DFT results

thermal ALD of Ru on Ru(0001) from Ru(EtCp)2, then chd, doses: 10 Pa for 2 s then 100 Pa for 10 s, with 5 s purges, chd: 1,3-cyclohexadiene; a mean-field microkinetic model on rev-vdW-DF2 (worse than guessing on published processes) (remark: this model missed its lab check; the model has no sink for the precursor's carbon, so any that stays limits growth; no growth of Ru, with solid C favoured; that may be false, as this functional puts deposition too far uphill); net Ru growth per cycle (100 °C): 0.00 atoms/nm²; net Ru growth per cycle (200 °C): 0.00 atoms/nm²; net Ru growth per cycle (300 °C): 0.00 atoms/nm²; net Ru growth per cycle (400 °C): 0.00 atoms/nm²
thermal ALD of RuSi on Ru/Si-terminated CsCl-type RuSi(110) from Ru(acac)2(CO)2, then SiH4, then H2, doses: 10 Pa for 2 s then 100 Pa for 10 s then 100 Pa for 10 s, with 5 s purges, acac: acetylacetonate; a mean-field microkinetic model on RPBE//rev-vdW-DF2 (worse than guessing on published processes) (remark: this model missed its lab check; the model has no sink for the precursor's carbon, so any that stays limits growth; saturation is unsure, as dense layers rebuild the surface; no growth of RuSi; that may be false, as this functional puts deposition too far uphill); net Ru growth per cycle (100 °C): 0.00 atoms/nm²; net Si growth per cycle (100 °C): 0.00 atoms/nm²; net Ru growth per cycle (200 °C): 0.00 atoms/nm²; net Si growth per cycle (200 °C): 0.00 atoms/nm²; net Ru growth per cycle (300 °C): 0.00 atoms/nm²; net Si growth per cycle (300 °C): 0.00 atoms/nm²